DFT results

## Pt3CuAl2 (P3m1, no. 156)
EAM (force field) results
remark: doubtful: it relaxed to a cell whose proportions differ from the given one's by over 8%; without LO-TO splitting
top zone-centre optical mode: 271 cm⁻¹

## MgPt2Zn3 (P6/mmm, no. 191)
PET-OMat-S (machine-learned potential) results
remark: without LO-TO splitting
top zone-centre optical mode: 277 cm⁻¹